First-principles data

[optB88-vdW//rev-vdW-DF2] CHCCHO adsorbed on the Rh (100) facet (remark: the same calculation in rev-vdW-DF2 missed its lab check on binding energies): G_ads (harmonic), 10 Pa, 200 °C = -2.39 eV, G_ads (harmonic), 10 Pa, 300 °C = -2.09 eV, G_ads (harmonic), 10 Pa, 400 °C = -1.78 eV
[RPBE//rev-vdW-DF2] Al(CH3CH(CH2)CH3)F2 adsorbate on Ni2Al3(10-11) with Al termination (remark: the same calculation in rev-vdW-DF2 missed its lab check on binding energies): G_ads (harmonic), 10 Pa, 200 °C = -0.25 eV, G_ads (harmonic), 10 Pa, 300 °C = 0.03 eV, G_ads (harmonic), 10 Pa, 400 °C = 0.31 eV
[r²SCAN+rVV10//rev-vdW-DF2] Al(CH2CHCH2)(C2H5)2 adsorbed on Al-terminated NiAl(100) (remark: the same calculation in rev-vdW-DF2 missed its lab check on binding energies; some starts fell apart, so it may be short-lived): G_ads (harmonic), 10 Pa, 200 °C = -1.43 eV, G_ads (harmonic), 10 Pa, 300 °C = -1.11 eV, G_ads (harmonic), 10 Pa, 400 °C = -0.79 eV
[r²SCAN+rVV10//rev-vdW-DF2] SiH4 adsorbed on Si-terminated HfSi(210) (axes b < c < a) (remark: the same calculation in rev-vdW-DF2 missed its lab check on binding energies): G_ads (harmonic), 10 Pa, 200 °C = -0.13 eV, G_ads (harmonic), 10 Pa, 300 °C = 0.11 eV, G_ads (harmonic), 10 Pa, 400 °C = 0.35 eV